Simulation summary

Formula	Symmetry	System	Theory	Root-mean-square displacement of Sb along one axis at 298 K by PBEsol [Å]
TaRuSb	F-43m	element: Sb	PBEsol, harmonic	0.062
ZnHf6Sb2	No. 189	element: Sb	PBEsol, harmonic	0.066